DFT results

With ωB97M-V/C-PCM//B3LYP-D4, we obtain for the aqueous cleavage of the Ge-Ge bond of GeH(OH)2-GeH3 (a cluster model of germanium) by HF with H3O⁺ (3 further explicit waters, etchant at 1 mol/L, its parts already together, an alternative to the lowest path found, associative path) (remark: this method missed its lab check; ωB97M-V's barriers for Ge and SiGe are far above those from measured etch rates) a ΔG‡(25 °C, largest rise from reactants or any earlier minimum) of 181.2 kJ/mol. With HSE06, we obtain for chlorine hopping between interstitial positions in sinoite (Si$_{2}$N$_{2}$O) (path: the lowest for long-range travel along one line, charge +1) (remark: not checked against measurements) a lowest eigenvalue of the saddle-point elastic dipole tensor relative to the orientation-averaged ground state (positive for lattice expansion) of -5.8 eV, a middle principal value of the elastic dipole difference between the transition state and the orientational average of the ground state, positive for expansion of 0.3 eV and a ΔP$_{max}$, largest principal elastic dipole of the transition state after subtracting the orientation-averaged ground-state dipole (positive for dilatation of the crystal) of 3.6 eV. With rev-vdW-DF2, we obtain for CH$_{3}$C(CH$_{2}$)OH(ads) on NiAl(100) with Al termination (remark: this method missed its lab check on binding energies) a ΔG of adsorption at 200 °C and a pressure of 10 Pa, harmonic adsorbate model of -0.94 eV, a ΔG of adsorption at 300 °C and a pressure of 10 Pa, harmonic adsorbate model of -0.66 eV and a ΔG of adsorption at 400 °C and a pressure of 10 Pa, harmonic adsorbate model of -0.38 eV. With r2SCAN+rVV10, we obtain for the etch step (*O)(*Si)(*SiF)SiF + F(g) → (*O)(*Si)SiF2 + *SiF• (F• breaking the Si-Si dimer bond; O inserted in one of its back bonds) on Si(100)-(2×1):F with one F on each dimer atom (1.18 nm² supercell) (remark: this method missed its lab check on barriers; no saddle was found; semilocal DFT tends to lower or remove radicals' barriers) a reaction barrier with respect to the path's starting point of 0.00 eV. With HSE06 ΔSCF on r2SCAN geometries, we obtain for an In atom (with a share of the trapped electrons; neighbours O at 2.09, 2.16 and 2.17 Å; nearest metal In at 2.82 Å; 1.73 Å from the defect) at an O vacancy holding one H (charge -1; as H on metal; the missing O was bonded to 2 In and 2 Zn; nearest metals In at 1.7 Å, In at 2.1 Å, Zn at 2.3 Å, Zn at 2.3 Å and In at 3.2 Å) in non-crystalline In–Ga–Zn oxide with [In]:[Ga]:[Zn] = 4:2:3 (remark: not checked against measurements; a learned potential made the glass; metals trap two of the electrons, and in HSE06 such forms are almost never as stable as charge +1; without the cell's charged background, about 0.2 eV higher per unit of positive charge) a XPS chemical shift ΔE$_{b}$ of the In 3d level relative to its mean in the defect-free film of -0.26 eV. Calculations on the etch step *TiCl2 + HF(g) → *TiCl2-F + H (on 1 O), where F is shared with Ti (HF splitting its H-F bond) on chlorine-terminated rutile TiO$_{2}$ (110) facet with 2.6 bridging and 2.6 singly coordinated Cl per nm² (initial-state bond distances from one Ti at the site: 1.83, 1.84, 1.96 and 2.01 Å to O, 2.47 and 2.50 Å to Cl, surface cell of 1.15 nm²) with r2SCAN+rVV10 (remark: not checked against measurements; includes the strain of a crowded layer; sensitive to the slab's thickness) yield an adsorption energy before reaction (negative if bound) of -0.99 eV. Calculations on Co(acac) adsorbed on Co/Si-terminated CoSi2(110) (acac: acetylacetonate) with rev-vdW-DF2 yield a length of the longest C-O bond within the adsorbed species of 1.44 Å and a Co-C bond length of the adsorbed species of 2.10 Å. Calculations on O vacancy near the amorphous HfO$_{2}$/amorphous SiO$_{2}$ interface (model 2) (within non-crystalline HfO$_{2}$, 0.3 Å from interface no. 1) with HISS (remark: one site in one model; a lower structure may be missing; the same calculation in HSE06 missed its lab check) yield a Fermi level above the amorphous HfO$_{2}$ VBM at which charge states +2 and 0 have equal formation energy of 4.10 eV.